Simulation summary

| Compound | Symmetry | Method | Theoretical band gap [eV] |
|---|---|---|---|
| monoclinic SnAcSe3 | P21/c | r²SCAN+rVV10 | 1.52 |